DFT results

r2SCAN run on monoclinic HfO2 in P21/c, As on Hf's site, charge +1 finished: on-site spring constant k_min of arsenic in the most compliant direction = 23.6 eV/Å², on-site force constant of As along the intermediate principal axis = 28.9 eV/Å², largest eigenvalue of the on-site force-constant matrix of As = 32.5 eV/Å²